Computed values

| Crystal | Symmetry | Case | Theory | Remark | Surface energy [J/m²] |
|---|---|---|---|---|---|
| Se4Sn3(110) slab | C2/m | 11.5 Å thin film | optB86b-vdW | doubtful: it includes the strain energy of another functional's geometry | 0.42 |
| BiPtSe(001) slab | P2_13 | 12.9 Å thin film | PET-MAD-S 1.6 (machine-learned potential) | - | 0.50 |
| Pb4S3Se2Sn(010) slab | Imm2 | 11.9 Å thin film | SevenNet-l3i5 (machine-learned potential) | - | 0.09 |
| BaIn2Te4(101) slab | P4/nbm | 5.4 Å thin film | MACE-MPA-0 (machine-learned potential) | - | 0.18 |
| HfPdSb(010) slab | Pnma | 8.7 Å thin film | BLYP | doubtful: it includes the strain energy of another functional's geometry | 0.56 |
| CMoNbRu(11-20) slab | P-6m2 | 7.5 Å thin film | vdW-DF3-opt1 | doubtful: it includes the strain energy of another functional's geometry | 2.90 |
| Zr3Au | P4/mmm | (110) surface, 11.3 Å film | MS-B86bl | doubtful: it includes the strain energy of another functional's geometry | 1.63 |
| SbScTi2(010) slab | Cmcm | 9.8 Å thin film | PET-MAD-S 1.6 (machine-learned potential) | - | 0.97 |
| In3Al2PSb4 | Cm | (010) surface, 4.4 Å film | r2SCAN | - | 0.43 |
| Cd2MgSSe2(010) slab | Cmc2_1 | 7.3 Å thin film | MACE-MPA-0 (machine-learned potential) | - | 0.31 |
| Mo2TaW(010) slab | Imm2 | 4.5 Å thin film | EAM (force field) | - | 2.25 |
| full-Heusler AuBiSr2(110) slab | - | 13.9 Å thin film | PBEsol | - | 0.55 |